{"formula": "Ru4PdSi5", "sg": "P4/mmm", "xc": "vdW-DF-C09", "remark": "doubtful: it includes the strain energy of another functional's geometry", "E_f [eV atom⁻¹]": -0.6}